At the r2SCAN level, a neutral Cs-site vacancy (VCs) (site 2 of 2) in rhombohedral Cs2ZrBr3I3 (R3m) (36 atoms per supercell) (remark: doubtful) shows a total spin magnetic moment of the cell of 0.994 μB.
According to r2SCAN, a Bi atom occupying a Te lattice site (BiTe) (site 1 of 2) in orthorhombic Y4SeSTe4 (Imm2) (1 out of 12) has a total spin magnetic moment of the cell of 1 μB and a largest single-site spin moment (m_max) of 0.241 μB.
According to PBEsol, a Se atom occupying a P lattice site (SeP) (8-fold site) in monoclinic Sr3P4 (Cc) (1 out of 16) (remark: doubtful) has a total spin magnetic moment of the cell of 0.330 μB and a largest single-site spin moment (m_max) of 0.040 μB.
At the PBEsol level, a neutral I-site vacancy (VI) in orthorhombic Cs3BrI2 (Cmmm) (24 atoms per supercell) (remark: doubtful) shows a total spin magnetic moment of the cell of 0.930 μB.
According to PBE+D3, a Ge atom occupying an Al lattice site (GeAl) (site 1 of 3) in rhombohedral alumina (Al2O3) (R-3) (with 25% germanium) (remark: doubtful: the moment doesn't fit the electron count, so bands are partly filled on this k-mesh) has a total spin magnetic moment of the cell of 0.861 μB and a largest single-site spin moment (m_max) of 0.209 μB.
At the PBEsol level, a neutral Y self-interstitial (Y_i) in monoclinic LaYNb2O8 (C2) (24 atoms per supercell) (remark: doubtful) shows a total spin magnetic moment of the cell of 0.126 μB and a largest single-site spin moment (m_max) of 0.029 μB.
According to HSE06+D3(BJ), a Mg atom occupying an Al lattice site (MgAl) in trigonal GaAlN2 (P3m1) (1 out of 9) (remark: doubtful) has a total spin magnetic moment of the cell of 0.250 μB and a largest single-site spin moment (m_max) of 0.065 μB.
According to PBE, a neutral Ti-site vacancy (VTi) (site 2 of 2) in a sheet of Ti2N2ClBr (24 atoms per supercell) (remark: doubtful: the moment doesn't fit the electron count, so bands are partly filled on this k-mesh) has a total spin magnetic moment of the cell of 3.523 μB and a largest single-site spin moment (m_max) of 0.445 μB.
At the RPBE+D3 level, a neutral Te-site vacancy (VTe) (site 2 of 4) in a sheet of Bi2Sb2SeSTe4 (20 atoms per supercell) (remark: doubtful) shows a total spin magnetic moment of the cell of 0.095 μB.
According to LDA, a P atom occupying an O lattice site (PO) in a sheet of sodium hydroxide (NaOH) (with 25% phosphorus) has a total spin magnetic moment of the cell of 1 μB and a largest single-site spin moment (m_max) of 0.959 μB.
At the PBE level, Al substituting for Hg (next to 1 S and 3 Se) in HgZn2S2Se (P3m1) (16.7% Al) (remark: doubtful: the moment doesn't fit the electron count, so bands are partly filled on this k-mesh) shows a total spin magnetic moment of the cell of 0.517 μB and a largest single-site spin moment (m_max) of 0.025 μB.
According to PBE, a Pb atom occupying a K lattice site (PbK) in cubic perovskite potassium tantalate (with 12.5% lead) (remark: doubtful) has a total spin magnetic moment of the cell of 0.000 μB and a largest single-site spin moment (m_max) of 0.000 μB.
At the LDA level, a P atom occupying a S lattice site (PS) (3-fold site) in a sheet of bismuth sulfide (Bi2S3) (with 4.76% phosphorus) shows a total spin magnetic moment of the cell of 0.963 μB and a largest single-site spin moment (m_max) of 0.253 μB.
At the r2SCAN level, a neutral interstitial Li atom (Li_i) in triclinic MnZnAl4Te8 (P1) (28 atoms per supercell) shows a total spin magnetic moment of the cell of 9 μB and a largest single-site spin moment (m_max) of 4.101 μB.
According to rev-vdW-DF2, a neutral Mo-on-Se antisite (site 4 of 4) in WMo3Se8 (Pmm2) (24-atom cell) has a total spin magnetic moment of the cell of 2.003 μB and a largest single-site spin moment (m_max) of 1.508 μB.
At the r2SCAN level, a Cl atom occupying an O lattice site (ClO) (site 3 of 3) in a sheet of SbAsO4 (1 out of 16) shows a total spin magnetic moment of the cell of 1 μB and a largest single-site spin moment (m_max) of 0.262 μB.